Calculated properties

- Ga3SiSr3 in C2/m, #12: r2SCAN CIE 1976 lightness 75, a* (CIELAB colour) 0.00, b* (CIELAB color) 1, colour coordinate C* (CIELAB) 1